Computed values

Crystal  Symmetry  Functional  Result  lab value
BaAlSn  P3m1  DFT (r2SCAN)  density 4.81 g/cm³; ΔE vs. competing phases 10 meV/atom; cohesive energy 3.53 eV/atom; density of states at the Fermi level 0.44 per eV per atom  -
tetragonal HfCu₂Si₂  I4/mmm, tetragonal  DFT (PBEsol)  density 8.67 g/cm³; density of states at the Fermi level 0.24 per eV per atom  -
orthorhombic Ba₂TiO₄ (barium orthotitanate)  Cmcm, orthorhombic  DFT (r2SCAN)  density 5.96 g/cm³; ΔE vs. competing phases 15 meV/atom; cohesive energy 6.15 eV/atom  Ba2TiO4 (P21/c): density = 5.3 g/cm³ (pycnometric)
hexagonal Sr₂AgAuGe₂  P6̄m2, hexagonal  DFT (PBE)  density 6.59 g/cm³; ΔE vs. competing phases 9 meV/atom; cohesive energy 3.25 eV/atom; density of states at the Fermi level 0.79 per eV per atom  -